According to r2SCAN meta-GGA, an O atom (bonded to 2 Ga and 1 Zn; 3.49 Å from the defect) at an O vacancy (charge +2; the missing O was bonded to 1 Ga and 2 Zn; nearest metals Zn at 2.0 Å, Zn at 2.0 Å, Ga at 2.6 Å, Ga at 2.9 Å and In at 3.7 Å) in amorphous-phase InGaZnO$_{4}$ (remark: such values missed their lab check; a learned potential made the glass; includes a lasting rearrangement of the glass) has a quadrupole coupling C_Q of ¹⁷O of 4.61 MHz and a field-gradient asymmetry η of 0.71.